Simulation summary

OH-terminated amorphous Al2O3 (7.2 OH nm⁻²), inhibitor layer of (3-aminopropyl)triethoxysilane (bound by APTES + H* → SiC7H18NO2* + C2H6O), in-plane cell area 1.11 nm²
functional: optB88-vdW//r2SCAN+rVV10
remark: r2SCAN+rVV10 missed its lab check on layers' densities and losses; one more molecule would fit; one patch of a glass that a learned potential made; the slab has a lower form
stepwise reaction energy per added molecule for a coverage increase from 0 to 0.9 molecules/nm²: -2.28 eV

(0001) surface of wurtzite CoO bearing 5.7 bridging OH groups per square nanometre, representing cobalt native oxide, inhibitor layer of bis(dimethylamino)dimethylsilane (bound by SiMe2(NMe2)2 + H* → SiC4H12N* + C2H7N), in-plane cell area 1.40 nm²
functional: r2SCAN+rVV10
remark: this method missed its lab check on layers' densities and losses; this form may be reached only by further steps
stepwise reaction energy per added molecule for a coverage increase from 0 to 0.7 molecules/nm²: -1.21 eV

hydroxyl-covered (-111) face of monoclinic-phase HfO2 with 2.3 singly coordinated and 2.3 bridging OH species per nm², inhibitor layer of aniline (bound by aniline + OH* → C6H6N* + H2O), in-plane cell area 1.31 nm²
functional: r2SCAN+rVV10
remark: this method missed its lab check on layers' densities and losses
stepwise reaction energy per added molecule for a coverage increase from 0 to 0.8 molecules/nm²: 0.13 eV

a-MoO3 with 4.1 OH/nm² (Mo native oxide model), inhibitor layer of bis(dimethylamino)dimethylsilane (bound by SiMe2(NMe2)2 + H* → SiC4H12N* + C2H7N), in-plane cell area 1.46 nm²
functional: HSE06-D3(BJ)//r2SCAN+rVV10
remark: r2SCAN+rVV10 missed its lab check on layers' densities and losses; one patch of a glass that a learned potential made; this layer may not form
stepwise reaction energy per added molecule for a coverage increase from 0 to 0.7 molecules/nm²: -1.30 eV

bare Cu(111), inhibitor layer of dichlorodimethylsilane (bound by SiMe2Cl2 → SiC2H6Cl* + Cl*), 1.48 nm² cell
functional: optB88-vdW//r2SCAN+rVV10
remark: r2SCAN+rVV10 missed its lab check on layers' densities and losses; this layer may not form
stepwise reaction energy per added molecule for a coverage increase from 0 to 0.7 molecules/nm²: -0.75 eV

pristine (100) surface of TiN, inhibitor layer of (dimethylamino)dimethyl(3,3,3-trifluoropropyl)silane (bound by SiMe2(C2H4CF3)(NMe2) → SiC7H15NF3* + ½ H2), in-plane cell area 1.78 nm²
functional: RPBE//r2SCAN+rVV10
remark: r2SCAN+rVV10 missed its lab check on layers' densities and losses; this layer may not form
stepwise reaction energy per added molecule for a coverage increase from 0 to 0.6 molecules/nm²: 1.28 eV

clean (110) surface of tungsten, inhibitor layer of butanethiol (bound by BuSH → C4H9S* + ½ H2), in-plane cell area 1.48 nm²
functional: RPBE//r2SCAN+rVV10
remark: r2SCAN+rVV10 missed its lab check on layers' densities and losses
stepwise reaction energy per added molecule for a coverage increase from 0 to 0.7 molecules/nm²: -1.59 eV

clean (0001) surface of ruthenium, inhibitor layer of octylphosphonic acid (bound by OctPO3H2 → PC8H18O3* + ½ H2), in-plane cell area 1.57 nm²
functional: rev-vdW-DF2//r2SCAN+rVV10
remark: r2SCAN+rVV10 missed its lab check on layers' densities and losses
stepwise reaction energy per added molecule for a coverage increase from 0 to 0.6 molecules/nm²: -2.25 eV